crystal & space group & theory & remark & energy relative to the composition-weighted average of Ge$_{3}$N$_{4}$ and Sn$_{3}$N$_{4}$ in their P63/m forms [meV atom⁻¹] \\
\hline
Sn2GeN4 & P21/m & DFT-PBE & doubtful: it includes the strain energy of another functional's geometry & 35.94 \\